DFT (PBEsol) predicts that a RhCo(100) slab (space group C2/m, no. 12) (12.5 Å slab) has a DOS within ~0.2 eV of E_F of 1.395 states/eV per atom, a spin polarization around the Fermi energy of -3.75 % and a maximum local spin moment of 1.872 μB.
PW91 gives a (10-10)-oriented slab of Ru (thickness ≈ 12 Å) a DOS within ~0.2 eV of E_F of 1.208 states/eV per atom.